Simulation summary

Task: estimate the r2SCAN meta-GGA result for Au3Rb2Sb4 [C2/m].
Answer: net magnetic moment μ 0.00 μ_B/atom

Q: What does HSE06 hybrid DFT give for InNaO6SrW [F-43m]?
A: The theoretical energy gap is 4.68 eV.

Task: estimate the r2SCAN meta-GGA result for an AlFe6Ga2(11-2) slab [C2/m].
Answer: E_surf 1.85 J m⁻²

Task: estimate the r2SCAN meta-GGA result for Ti3GeO8 [Cmmm].
Answer: heat of formation -2.92 eV/atom

Q: What does r2SCAN meta-GGA give for a Fe7Ti(321) slab [Im-3m]?
A: The E_surf is 2.55 J m⁻².

Q: What does r2SCAN, with independent particles give for rock salt tin arsenide?
A: The imaginary refractive index k of the film at 193 nm is 1.94, the Re(ñ) of the film at 193 nm is 1.25 and the layer thickness d (OD = 3, λ = 193 nm) is 57 nm.

Q: What does r2SCANh, of the electrons alone, at long wavelengths give for O11Rb2Ta4 [R-3c]?
A: The refractive index anisotropy (Δn) is 0.077 and the refraction index is 2.175.

Q: What does a thermal average over PBEsol's bands (fitted to HSE06's, with spin-orbit coupling) give for chalcopyrite MgP2Sn?
A: The m*h,cond (HSE06 bands) is 0.663 m_e.

Task: estimate the DFT (PBEsol) result for Cu3In [P6_3/mmc] (wavelength: 633, thickness: 10).
Answer: b* 1, CIE 1976 a,b chroma 27, integrated solar absorptance A_sol of an optically flat surface 22 %, luminous transmittance in daylight (10 nm film) 54 %, width of the photon-energy range with indefinite permittivity 0.00 eV and variation of reflectance R with polarisation at 633 nm 7 points

Task: estimate the r2SCAN meta-GGA result for BeCuPd2 [P4/mmm].
Answer: electron–phonon coupling constant times mean square phonon energy (r2SCAN, including any spin–orbit correction) 116 meV² and logarithmically averaged phonon energy ħω_log 17.8 meV

Q: What does r2SCAN meta-GGA give for an Au4Ga7Y3(011) slab [Immm]?
A: The E_surf is 1.05 J m⁻².

Q: What does r2SCAN+rVV10 give for SeTeZn2 [P-4m2]?
A: The largest eigenvalue of κ_lat (r2SCAN, phonon BTE, T = 300 K) is 13.46 W/(m·K).

Task: estimate the HSE06 hybrid DFT result for Ag2HgSe4Si [I-42m].
Answer: theoretical minimum vertical gap between the valence and conduction bands 0.99 eV, theoretical electronic band gap Eg with SOC included 0.89 eV, volumetric mass density 6.07 g cm⁻³ and energy relative to competing phases 5 meV atom⁻¹

Task: estimate the r2SCAN meta-GGA result for CrGe2Sc2 [P4/mbm] (NM calculation).
Answer: heat of formation -0.48 eV/atom

Task: estimate the perturbation theory (r2SCAN) result for CdCuGaS3 [Cm].
Answer: AMSET input high-frequency relative permittivity 7.1

Task: estimate the r2SCAN meta-GGA result for Se2SrTl2 [P-3m1].
Answer: net magnetic moment μ 0.00 μ_B/atom